Calculated properties

LDA gives a Lu(V) center in B2 VRu (space group Pm-3m, no. 221) (on 1 of 16 sublattice sites) (remark: doubtful: it includes the strain energy of another functional's geometry) a substitution energy of 0.0 eV.

PBEsol gives Zr2Sn (space group P4/nmm) a calculated band-gap energy of 0.0 eV.

HSE12s predicts that a (010) slab of Pd3CuZn (space group Cmcm, no. 63) (8.3 Å thick film) has a calculated band-gap energy of 0.0 eV.

HSE06 gives CsKHf2Te4 (space group Pm) a calculated band-gap energy of 0.0 eV.

r²SCAN gives In substituting for Pb (site 1 of 6) in Pb6SSe2Te3 (space group P3m1) (1 in 18) a total spin moment ms of the cell of 1 μ_B and a highest spin magnetic moment among all atomic sites of 0.249 μ_B.

SevenNet-0+D3(BJ) (machine-learned potential) gives a P(O) center (site 3 of 4) in CaZrTi2O7 (space group C2, no. 5) (on 1 of 21 sublattice sites) a substitution energy of 5.7 eV.

r2SCAN+rVV10 predicts that a Sb(Te) center in Bi2O2Te (space group I4/mmm, no. 139) (on 1 of 5 sublattice sites) has a substitution energy of 1.6 eV.

PBEsol gives Zr2VFe3 (space group P63/mmc) a lattice constant a of 5.016 angstrom and a length of lattice vector c of 7.748 angstrom.